DFT results

When hexagonal W₄Mn₃Fe₅ [P6̄m2] is calculated with DFT (r2SCAN), the bulk modulus is 213 GPa.
When Pa-3 CuS2(100) on Fm-3m NaCl(100) is calculated with r²SCAN+rVV10, the shortest distance across is 2.91 Å and the interface dipole is 0.228 eV.
We ran r²SCAN+rVV10 with HSE06 band edges on P2/c MgWO4(010) on P212121 ZnO2H2(001) and found that its valence offset (film less substrate) is -0.409 eV and its conduction offset (film less substrate) is -0.518 eV.
We ran DFT (r2SCAN) on O dissolved in Cu at 550 K and found that its free energy of segregation to grain boundaries is -0.853 eV, its segregation energy at the deepest site is -1.21 eV and its volume added per dissolved atom is 11.5 Å³.